Simulation summary

Ti2Ir2RhPt3 [Fmmm] was studied in DFT (r2SCAN), where its mean distance from Rh to its 12 nearest neighbours equals 2.740 Å. NbNi₆Ge [No. 187] was studied in DFT (LDA), where its formation energy equals -0.3 eV per atom. Within HSE12s+SOC, Ba2TlSbO6 [I4/m] (at 4 GPa) is found to have a calculated band gap of 2.1 eV. Within DFT (PBEsol), InB₄PSb₂As₂ [No. 1] is found to have a volume of 17 Å³ per atom. Y2InSe [R-3m] was studied in DFT (PBEsol), where its bulk modulus equals 69 GPa. Within hybrid DFT (HSE06), Ge3SnO8 [Pmmm] is found to have a calculated smallest direct gap of 3.084 eV. Y₄Rh₄PbSi₃ [No. 107] was studied in DFT (PBEsol), where its longitudinal speed of sound in a polycrystal equals 4.905 km/s, its transverse speed of sound in a polycrystal equals 2.737 km/s and its elastic Debye temperature equals 337.8 K. V2CO [I41/amd] was studied in DFT (r2SCAN), where its density of states within about 0.2 eV of the Fermi level equals 0.844 states/eV per atom.